Calculated properties

* perovskite KTaO3, (110) film at +2% biaxial strain, space group Cmm2: r²SCAN+rVV10 (remark: not checked against measurements) effective number of nearest neighbors around Ta 5.8, largest tantalum shift from the ideal position 0.11 angstrom, largest oxygen shift from the ideal position 0.01 angstrom